Task: estimate the B3LYP-D4/C-PCM result for the intermediate in the aqueous cleavage of the Si-O bond of Si(OH)3-OB(OH)2 (a cluster model of borosilicate glass) by F⁻ with NH4⁺ (3 further explicit waters, etchant at 1 mol/L, its parts already together, associative path; at this point: adduct).
Answer: Si-O distance (bond to the leaving group) 1.730 Å, Si-F distance (new bond) 1.752 Å and angle between the new bond and the bond to the leaving group 178 degrees

Task: estimate the B3LYP-D4/C-PCM result for the intermediate in the aqueous cleavage of the Si-O bond of Si(OSiH3)3-OH (a cluster model of SiO2) by OH⁻ with N(CH3)4⁺ (3 further explicit waters, etchant at 1 mol/L, its parts already together, associative path; at this point: adduct).
Answer: Si-O distance (bond to the leaving group) 1.696 Å

Q: What does ωB97X-D3(BJ) give for the gas-phase reaction SiCl(CH$_{3}$)$_{2}$(OCH$_{3}$) + CH$_{3}$OH → SiCl(CH$_{3}$)(OCH$_{3}$)$_{2}$ + CH$_{4}$?
A: The Si-O distance (new bond in the first product) is 1.62 Å, the Si-O Mayer bond order (new bond in the first product) is 1.24, the Hirshfeld charge on the Si in the first product is 0.47 e, the H-C distance (new bond in the second product) is 1.10 Å and the H-C Mayer bond order (new bond in the second product) is 1.00.

Task: estimate the B3LYP-D4/C-PCM result for the second intermediate of the Si(OSiH$_{3}$)(OH)$_{2}$–OH cluster (modelling SiO$_{2}$) during hydrolytic cleavage of its Si–O bond in water (3 further explicit waters, in pure water, associative path; at this point: adduct).
Answer: Si-O distance (bond to the leaving group) 1.703 Å

Task: estimate the B3LYP-D4/C-PCM result for the first transition state in the aqueous cleavage of the Si-O bond of Si(OSiH3)2(OH)-OH (a cluster model of SiO2) by H2PO4⁻ (3 further explicit waters, etchant at 1 mol/L, associative path; at this point: Si-O forms).
Answer: Si-O distance (bond to the leaving group) 1.643 Å, magnitude of the imaginary frequency 82 cm-1, Si-O distance (forming bond) 2.158 Å and angle between the forming bond and the bond to the leaving group 87 degrees

Q: What does B3LYP-D4/C-PCM give for the second intermediate in the aqueous cleavage of the Si-O bond of Si(OH)3-OB(OH)3⁻ (a cluster model of borosilicate glass) by two HF (3 further explicit waters, etchant at 1 mol/L, its parts already together, associative path; at this point: adduct)?
A: The Si-O distance (bond to the leaving group) is 1.906 Å, the Si-F distance (new bond) is 1.699 Å and the angle between the new bond and the bond to the leaving group is 176 degrees.

Q: What does B3LYP-D4/C-PCM give for the second intermediate in the aqueous cleavage of the Si-O bond of Si(C(CH3)3)(OH)2-OSiH3 (a cluster model of a low-k film or a silane's monolayer) by HF (3 further explicit waters, etchant at 1 mol/L, associative path; at this point: adduct)?
A: The Si-O distance (bond to the leaving group) is 1.975 Å, the Si-F distance (new bond) is 1.709 Å and the angle between the new bond and the bond to the leaving group is 169 degrees.

Task: estimate the B3LYP-D4/C-PCM result for the first intermediate in the aqueous cleavage of the Si-O bond of Si(OH)3-OGe(OH)3 (a cluster model of SiGe's oxide) by HF with HCl (3 further explicit waters, etchant at 1 mol/L, its parts already together, associative path; at this point: adduct).
Answer: Si-O distance (bond to the leaving group) 1.726 Å, Si-F distance (new bond) 1.731 Å and angle between the new bond and the bond to the leaving group 177 degrees

Task: estimate the B3LYP-D4/C-PCM result for the third saddle point along the neutral hydrolysis path of the Si-O bond of SiF$_{3}$-OSi(OH)$_{3}$ (cluster model for SiO$_{2}$) in water (1 further explicit water, in pure water, associative path; at this point: H transfer) (remark: the vibrations don't confirm a saddle).
Answer: Si-O distance (bond to the leaving group) 1.794 Å

Q: What does B3LYP-D4/C-PCM give for the second transition state in the aqueous cleavage of the Si-O bond of Si(NH2)(OH)2-OSiH3 (a cluster model of silicon oxynitride) by OH⁻ with N(CH3)4⁺ (3 further explicit waters, etchant at 1 mol/L, its parts already together, associative path; at this point: H transfer)?
A: The Si-O distance (bond to the leaving group) is 1.791 Å and the magnitude of the imaginary frequency is 608 cm-1.

Q: What does ωB97X-D3(BJ) give for the transition state of the gas-phase ligand exchange Ir(hfac)(CO)2 + SiH2Cl2 → IrCl(CO)2 + SiH2ClOC(CF3)(CHC(CF3)(O)) (singlet path; hfac: hexafluoroacetylacetonate)?
A: The Si-O distance (forming bond) is 1.84 Å and the Si-O Mayer bond order (forming bond) is 0.71.